Calculated properties

[DFT-r2SCAN] niobium carbide (NbC) in Fm-3m, cubic, N interstitial defect (N_{i}), another low site, N takes a site of C and pushes that atom out, N next to 6 Nb and 1 C, host C displaced off the lattice sites, 0.21 Å from the nearest ideal C site: d_min(N-Nb) = 2.20 angstrom, d_min(N-C) = 2.51 angstrom
[DFT-HSE06] monoclinic ZrO2 in P21/c, monoclinic, complex formed by Al at the Zr position and Ta at the Zr position (Al_{Zr}–Ta_{Zr}), charge -1, spin 1/2, about C1 symmetry, nucleus: Zr with 7 O at 2.04 to 2.28 Å, 3.4 Å from the atom with the most spin (remark: hardly checked against measurements for such a metal; the isotropic part is numerically unsure by about 3 MHz; the isotropic part lacks core polarization): ⁹¹Zr principal hyperfine coupling constant of smallest magnitude = -12.5 MHz, ⁹¹Zr principal hyperfine coupling constant of intermediate magnitude = -13.9 MHz, largest-magnitude principal value of the ⁹¹Zr hyperfine tensor = -14.8 MHz
[BEEF-vdW on rev-vdW-DF2 geometries] bare Ru(0001) surface, ordered monolayer of the carboxylic acid C7H5F9O2 (R-COOH → RCOO* + ½ H2, R = 1H,1H,2H,2H-perfluorohexyl) (remark: this kind of calculation missed its lab check): most favourable monolayer density in terms of energy per molecule (of 2.27, 2.65 and 3.17) = 3.17 molecules/nm²
[HSE06 ΔSCF on r²SCAN+rVV10 geometries] amorphous Al2O3 with 7.2 F per nm², surface Al atom (bonded to 2 F and 2 O, and to N of the adsorbate; 0.8 Å below the adsorbate-free surface's top heavy atom) beside intact adsorbed SiMe2(NMe2)2, coverage 0.90 per nm² (remark: its lab check passed, but had no case like this; one small patch, and a learned potential made the glass; the surface is metastable, as it has a lower form): Al 2p3/2 relative binding energy (substrate line set to zero) = 0.06 eV
[DFT-r2SCAN] diamond cubic Si in Fd-3m, S on Si's site next to a vacancy of Si, in its lowest form at each charge (remark: the spin is unsure): trap level E_t − E_v (+/0) = 0.38 eV, dε(+1/0)/dP, referenced to the VBM = -47 meV/GPa, pressure coefficient of E_C − ε(+1/0) = 30 meV/GPa
[DFT-r2SCAN] interstitial O near the interface of amorphous SiO2 on amorphous InGaZnO4 (model 2), 6.3 Å into the amorphous InGaZnO4 from interface 2, bonded to 1 Ga + 1 In + 1 Zn at charge +2, bonded to 1 Ga + 1 In + 1 Zn at charge -2 (remark: one site in one model; shallow levels aren't counted; the defect moves or rebonds away from this site; its depth differs with its charge): equilibrium trap charge state with E_F at E_v of a-InGaZnO4 = 1 e, defect charge state with the Fermi level at the conduction band edge of amorphous InGaZnO4 = -2 e
[PBEsol on HSE06 geometries] monoclinic HfO2 in P21/c, monoclinic, complex formed by F at the O position and Lu at the Hf position (F_{O}–Lu_{Hf}), charge +1, spin 1/2, on the O site with 3 Hf at a mean 2.08 Å, about C1 symmetry, nucleus: O with 2 Hf at 2.13 to 2.15 Å and 1 Lu at 2.38 Å, with the most spin: ¹⁷O Fermi contact term = -18.7 MHz, A_dip(¹⁷O) (A∥ = A_iso + 2A_dip) = -66.3 MHz, ¹⁷O quadrupole coupling constant = -7.36 MHz, N↑ − N↓ in the atom's Voronoi cell = 0.452 electrons
[DFT-r2SCAN] vanadium nitride (V2N) in P-31m, trigonal, C bound to the N vacancy, the lowest of the inequivalent N sites, C next to 6 V, including the vacancy's formation, C taken from diamond, removed N referred to the pure element (remark: not checked against measurements): energy of solution ΔE_sol (ZPE not included) = 1.31 eV
[r²SCAN+rVV10] clean Ge(100)-p(2×2) with buckled dimers, band of the rock of CH3 bonded to N (mixed with the antisymmetric N-C stretch of CH3 bonded to N; the 4th highest in wavenumber of 4 such; one mode per cell) at the reacting site after the step SiMe3(NMe2) → SiMe3* + NMe2*, 1.3 nm² cell (remark: the product may have lower forms): portion of the band attributable to the stated motion = 67 %
[LAK on r²SCAN geometries] amorphous gallium zinc oxide with an atomic Ga:Zn ratio of 2:1, O atom (bonded to 2 Ga and 1 Zn; 3.18 Å from the defect) at interstitial H (charge -1; as a hydroxyl; nearest metals Ga at 2.4 Å, Zn at 2.5 Å, Ga at 2.7 Å, Zn at 2.8 Å and Ga at 2.9 Å) (remark: such values missed their lab check; a learned potential made the glass; metals trap two of the electrons; includes a lasting rearrangement of the glass; the sign means little, as η is near 1): oxygen-17 quadrupolar coupling C_Q = 4.77 MHz
[DFT-r2SCAN] monoclinic Ga2O3, complex formed by C at the O position and Ge at the Ga position (C_{O}–Ge_{Ga}), in its lowest form at each charge (remark: its two charges lie on unlike sites or axes; not checked against measurements): trap level E_t − E_v (0/-) = 2.68 eV, dε(0/-1)/dP, referenced to the VBM = 28 meV/GPa, pressure coefficient of E_C − ε(0/-1) = 17 meV/GPa
[r²SCAN+rVV10] AlN (wurtzite), Sr content 8.33% and Ti content 8.33% of cation sites, stress-free, one quasi-random Al40Sr4Ti4N48 cell, uniform polarization reversal through the layered hexagonal structure: mean anion displacement relative to the cations = 1.177 angstrom, average dynamical charge per anion along the switching path = -3.00 e